First-principles data

[LAK on r2SCAN geometries] low-density amorphous InGaZnO4 (5.53 g/cm³), O atom (bonded to 2 Ga and 1 Zn; 3.45 Å from the defect) at interstitial H (charge +1; as a hydroxyl; nearest metals Zn at 2.5 Å, Ga at 2.5 Å, Zn at 2.5 Å, Ga at 2.7 Å and Zn at 3.0 Å) (remark: such values missed their lab check; a learned potential made the glass): ¹⁷O NMR quadrupolar coupling parameter C_Q = 4.91 MHz
[r2SCAN] a-InGaZnO (In:Ga:Zn = 1:1:2), O atom (bonded to 1 In and 3 Zn; to 1 In and 2 Zn without the defect; 3.19 Å from the defect) at interstitial H (charge -1; as a hydroxyl; nearest metals Zn at 2.3 Å, Zn at 2.5 Å, Zn at 2.6 Å, In at 2.9 Å and Zn at 2.9 Å) (remark: such values missed their lab check; a learned potential made the glass; it may ionize in a larger cell; metals trap two of the electrons, and in HSE06 such forms are almost never as stable as charge +1; includes a lasting rearrangement of the glass): ¹⁷O NMR quadrupolar coupling parameter C_Q = -3.32 MHz, electric field gradient asymmetry parameter = 0.86
[LAK on r2SCAN geometries] amorphous In-Ga-Zn oxide (In:Ga:Zn = 1:3:2), O atom (bonded to 1 In, 1 Ga and 1 Zn at 1.86 to 2.16 Å), defect-free, quenched sample 3 (remark: such values missed their lab check; a learned potential made the glass): ¹⁷O NMR quadrupolar coupling parameter C_Q = 4.79 MHz
[HSE06 on r2SCAN geometries] amorphous-phase In2O3, O atom (bonded to 4 In; 3.25 Å from the defect) at an O vacancy (charge 0; the missing O was bonded to 3 In; nearest metals In at 1.5 Å, In at 1.8 Å, In at 3.0 Å, In at 3.6 Å and In at 3.7 Å) (remark: such values missed their lab check; a learned potential made the glass; the sign means little, as η is near 1): ¹⁷O NMR quadrupolar coupling parameter C_Q = -2.54 MHz
[LAK on r2SCAN geometries] a-InGaZnO (In:Ga:Zn = 4:2:3), O atom (bonded to 2 In and 2 Zn; 3.34 Å from the defect) at interstitial H (charge +1; as a hydroxyl; nearest metals Zn at 2.3 Å, Zn at 2.4 Å, Zn at 2.4 Å, In at 2.5 Å and Ga at 3.0 Å) (remark: such values missed their lab check; a learned potential made the glass; the sign means little, as η is near 1): ¹⁷O NMR quadrupolar coupling parameter C_Q = -2.56 MHz